DFT results

magnesium ruthenium gallium phosphide (Mg₂Ru₅GaP₂) [No. 127] was studied in r2SCAN, where its mean atoms-in-molecules (AIM) charge on Mg equals 1.64 e, its mean atoms-in-molecules (AIM) charge on Ru equals -0.57 e, its mean atoms-in-molecules (AIM) charge on Ga equals 0.28 e and its mean atoms-in-molecules (AIM) charge on P equals -0.35 e.